Simulation summary

crystal  method  remark  thermochemical threshold energy at 0 K [eV]
gas-phase dissociative electron attachment e⁻ + SiMe2F(NHSiMe3) → SiMe2(NHSiMe3) + F⁻  B2GP-PLYP-D3(BJ)//ωB97X-D3(BJ)  not checked against measurements  3.53